r²SCAN ΔSCF on r²SCAN+rVV10 geometries gives a C atom (bonded to H, 2 C and Hf; C-C 1.41 to 1.42 Å, C-Hf 2.53 Å; one of 4 alike) of gaseous methoxo(methyl)bis(methylcyclopentadienyl)hafnium (Hf(MeCp)2Me(OMe)) (isolated molecule) (remark: its lab check passed, but lacked some of these elements) a core-level C 1s binding energy (from the vacuum level, calibrated to one measured line) of 289.80 eV, a core-level C 1s binding-energy shift (relative to C bonded to 4 H in gaseous CH4) of -1.04 eV, an initial-state part of the C 1s shift (relative to C bonded to 4 H in gaseous CH4) of 0.66 eV and a final-state (screening) part of the C 1s shift (relative to C bonded to 4 H in gaseous CH4) of -1.70 eV.
r²SCAN with semicore states predicts that an O atom (bonded to 1 In and 3 Zn at 2.00 to 2.16 Å) in a-InZnO (In:Zn = 1:5) (defect-free, quenched sample 1) (remark: such values missed their lab check; a learned potential made the glass) has a quadrupole coupling C_Q of ¹⁷O of 1.96 MHz.
r²SCAN+rVV10 predicts that wurtzite AlN co-doped with Mg (4.17% of cation sites) and Si (4.17% of cation sites) (stress-free, one quasi-random Al44Mg2Si2N48 cell, uniform polarization reversal through the layered hexagonal structure) has a mean travel of the anions relative to the cations of 1.178 Å and an effective charge of an anion over its travel of -2.97 e.
r²SCAN with semicore states predicts that a Ga atom (bonded to 4 O at 1.82 to 1.92 Å) in InGaZnO₄ in the amorphous phase (defect-free, quenched sample 3) (remark: such values missed their lab check; a learned potential made the glass) has a quadrupole coupling C_Q of ⁷¹Ga of 26.9 MHz.
transition-state theory on rev-vdW-DF2//r²SCAN+rVV10 gives the ligand transfer F* + NbCl5 → Cl* + NbFCl4, which hands Cl to a top Hf atom (originally bonded to 5 F and 1 O) on amorphous HfO₂ with 6.7 F/nm² (1.19 nm² cell) (remark: r2SCAN+rVV10 missed its lab check on barriers; a higher saddle may lie on the way; a lower path may exist; one patch of a glass that a learned potential made; the barrier may be largely the molecule's release from another site; the products lie above the transition state; the surface is metastable, as it has a lower form) a log10 of the rate of crossing the barrier in s⁻¹ (from the gas at 1 Torr, per free site, 150 °C) of 2.0, a log10 of the rate of crossing the barrier in s⁻¹ (from the gas at 1 Torr, per free site, 250 °C) of 1.4, a log10 of the rate of crossing the barrier in s⁻¹ (from the gas at 1 Torr, per free site, 350 °C) of 1.1, a log10 of the rate constant of crossing the barrier in s⁻¹ (from the adsorbed state, 150 °C) of 3.4, a log10 of the rate constant of crossing the barrier in s⁻¹ (from the adsorbed state, 250 °C) of 5.2 and a log10 of the rate constant of crossing the barrier in s⁻¹ (from the adsorbed state, 350 °C) of 6.5.
PBE0-D3(BJ)//ωB97X-D3(BJ) gives gaseous SF2 (name: sulfur difluoride) an adiabatic ionization energy of 9.88 eV.
r²SCAN ΔSCF on r²SCAN+rVV10 geometries predicts that a surface O atom (bonded to Al, and to Mo of the adsorbate; 0.6 Å above the adsorbate-free surface's top heavy atom) beside the adsorbed product of the step O-MoF5* + H2O → O-MoF4(OH)* + HF (earlier: MoF6 binds at O-H and loses F as HF) on hydroxylated α-Al₂O₃(0001) slab carrying 15.3 bridging OH groups per square nanometer of surface (coverage 0.73 per nm²) (remark: its lab check passed, but had no case like this; the product may have lower forms) has an initial-state part of the O 1s shift (relative to the substrate's own line) of 2.73 eV.
HSE06-D3(BJ)//r²SCAN+rVV10 predicts that the reaction O-H* + HfCl4 → O-HfCl3* + HCl at a full inhibitor layer of ethanol (bound by EtOH + OH* → C2H5O* + H2O; 4.5 per nm²), less one molecule per cell, on hydroxylated monoclinic ZrO₂ (1̄11) surface with a bridging OH density of 4.5 nm⁻² (1.33 nm² cell) (remark: not checked against measurements) has a reaction energy (from the separated reactants to the separated products) of -2.21 eV.
RPBE gives Ta (space group Im-3m) (in uniaxial strain normal to (111), lateral lattice held) (remark: past the first instability in r2SCAN) a true tensile stress (at 27% tensile strain) of 30.4 GPa, a true tensile stress (at 30% tensile strain) of 31.4 GPa, a true tensile stress (at 33% tensile strain) of 32.1 GPa, a true tensile stress (at 36% tensile strain) of 32.6 GPa, a true tensile stress (at 39% tensile strain) of 32.9 GPa and a true tensile stress (at 42% tensile strain) of 33.0 GPa.
ωB97M-V/SMD//B3LYP-D4 gives acid hydrolysis of the Ga–As bond in the GaAs cluster model Ga(OH)₂(H₂O)-AsH₂ by aqueous H₃O⁺ (4 further explicit waters, etchant at 1 mol/L, hydrolysis) (remark: this method missed its lab check; the change with temperature is unreliable; the metal has fewer neighbors than in many solids, so may react far more easily than its film; the metal may hold too few waters; ωB97M-V's barriers on metals are below measured ones) a Gibbs energy barrier at 80 °C (largest rise from the reactants or any minimum reached first) of 79.2 kJ/mol, a log10 of the Eyring rate per bond in s⁻¹ (80 °C, 1 mol/L of etchant) of 1.2, a Gibbs energy barrier at 160 °C (largest rise from the reactants or any minimum reached first) of 80.6 kJ/mol and a log10 of the Eyring rate per bond in s⁻¹ (160 °C, 1 mol/L of etchant) of 3.2.
PBEsol ΔSCF on r²SCAN geometries predicts that an O atom (bonded to 3 Hf at 2.04 to 2.14 Å; 4.7 Å into the monoclinic HfO2(001) from the electrode's outer plane) in a stack of m-phase HfO₂(001) contacted on both sides by TaC(001) (remark: atoms' shifts narrowly missed their lab check; one small model of the interface; the oxide's binding energies are probably too high) has a core-level O 1s binding energy (from the Fermi level, calibrated to one measured line) of 531.54 eV.
transition-state theory on HSE06-D3(BJ)//r²SCAN+rVV10 predicts that MoOCl4 adsorbed on OH-terminated 4H-SiC(0001) (one OH per surface Si atom) (0.98 nm² cell, gas at 10 Pa) (remark: not checked against measurements; an electron probably moves on adsorption; its electronic state is in doubt; on the hexagonally stacked one of this polytype's two terraces) has a log10 of the equilibrium fractional coverage by the intact molecule, ignoring reactions (250 °C) of -7.5.
HSE06 gives amorphous In₂O₃ with one O atom replaced by F (mean over sites) (remark: a learned potential made the glass; not checked against measurements; some sites trap no further electrons; some of its traps are shallow in r2SCAN, and may ionise in a larger cell) a transition level below conduction band (+1/-1) of -1.19 eV.
PBEsol on HSE06 geometries gives a Si dangling bond (backed by three Si, a centre of the Pb family) (charge +1; 0.5 Å into the Si from the Si/SiO2 interface at the channel's upper face; nearest its centre are Si at 0.0 Å, O at 2.0 Å and Si at 2.3 Å) in a stack of HfO₂/SiO₂/Si(110) (remark: atoms' shifts narrowly missed their lab check; one small model of the interface) an initial-state Si 2p binding-energy shift caused by the defect (one atom 3.8 Å from the defect's centre, the higher in value of 2 sorts there) of 0.22 eV, an initial-state O 1s binding-energy shift caused by the defect (one atom 3.8 Å from the defect's centre) of 0.57 eV, an initial-state Si 2p binding-energy shift caused by the defect (one atom 3.9 Å from the defect's centre, the 3rd highest in value of 3 sorts there) of 0.09 eV, an initial-state Si 2p binding-energy shift caused by the defect (one atom 3.9 Å from the defect's centre, the 2nd highest in value of 3 sorts there) of 0.24 eV and an initial-state Si 2p binding-energy shift caused by the defect (one atom 3.9 Å from the defect's centre, the highest in value of 3 sorts there) of 0.32 eV.
r²SCAN+rVV10 predicts that the etch step (*O)3Si(OH) + HF(g) → (*O)2SiF(OH) + *OH (HF breaking the Si-O back bond) on amorphous SiO2 with 4.1 OH per nm² (at a site where one Si atom starts bonded to O at 1.59, O at 1.61, O at 1.64, O at 1.65 Å, 1.45 nm² cell) (remark: not checked against measurements; one patch of a glass that a learned potential made; one site of one small amorphous model; the surface is metastable, as it has a lower form) has an adsorption energy before reaction (negative if bound) of -0.74 eV, a reaction energy (from the separated reactants to the product) of -0.21 eV and a reaction energy (from the separated reactants to the product, at the best site found) of -1.44 eV.
ωB97M-V//r²SCAN+rVV10 gives the reaction In* + CO(g) → In(CO)* at a top In atom (originally bonded to 6 F) on InF₃(011̄2) facet (1.17 nm² cell) (remark: not checked against measurements) a reaction energy of the ligand's uptake of -0.25 eV.